First-principles data

LAK predicts that ordered Sn0.25Ge0.75 (space group R3m) (-0.5% biaxial strain in the (0001) plane) (remark: doubtful: the k-mesh, or the interpolation on it, may be too coarse) has a density of states within about 0.2 eV of the Fermi level of 0.017 states/eV per atom. PBE predicts that Ga2SbCl (space group P-6m2) has a density of states within about 0.2 eV of the Fermi level of 0.238 states/eV per atom. RPBE predicts that SnCu3 (space group P-6m2) has a density of states within about 0.2 eV of the Fermi level of 0.414 states/eV per atom. PBEsol gives PbSi3C2Ge2 (space group Cmm2) (at 5 GPa) a density of states within about 0.2 eV of the Fermi level of 0.261 states/eV per atom. LDA (VWN) gives VCrS4 (space group P-6m2) (-1.5% biaxial strain in the (0001) plane) a density of states within about 0.2 eV of the Fermi level of 0.483 states/eV per atom and a largest spin moment on one atom of 0.000 μB. PBE+D3(BJ) predicts that WPF (space group P-6m2) (at 3 GPa) has a density of states within about 0.2 eV of the Fermi level of 0.863 states/eV per atom. LDA (VWN) gives PdTi2ZrSi4 (space group Pmmm) a density of states within about 0.2 eV of the Fermi level of 0.641 states/eV per atom. PBEsol predicts that ScMg2TaS6 (space group Fm-3m) has a density of states within about 0.2 eV of the Fermi level of 0.375 states/eV per atom. revTPSS gives MoAg (space group Cmmm) a density of states within about 0.2 eV of the Fermi level of 0.670 states/eV per atom and a mean Fermi velocity of 5.669 10⁵ m/s. PW91 gives Al6Co2Ni (space group P4/mmm) (at 4 GPa) a density of states within about 0.2 eV of the Fermi level of 0.489 states/eV per atom. PBE predicts that NbYCS (space group R3m) (at 1.5 GPa) has a density of states within about 0.2 eV of the Fermi level of 0.273 states/eV per atom and a mean Fermi velocity of 3.199 10⁵ m/s. r2SCAN predicts that Zn4Ag2AuPt (space group Pmmm) has a density of states within about 0.2 eV of the Fermi level of 0.272 states/eV per atom. PBEsol gives ordered Ge0.2Si0.8C (space group R3m) (at 10 GPa) a density of states within about 0.2 eV of the Fermi level of 0.157 states/eV per atom. PBE predicts that V2N (space group I41/amd) has a density of states within about 0.2 eV of the Fermi level of 0.859 states/eV per atom. PBEsol predicts that CoFeMn (space group I4mm) (+1.12% shear strain between [100] and [001]) (remark: doubtful) has a density of states within about 0.2 eV of the Fermi level of 1.488 states/eV per atom, a mean Fermi velocity of 2.552 10⁵ m/s, a spin polarisation near the Fermi level of -26.37 % and a largest spin moment on one atom of 1.766 μB. PW91 gives PbSn2Si (space group P-4m2) (remark: doubtful) a density of states within about 0.2 eV of the Fermi level of 0.149 states/eV per atom.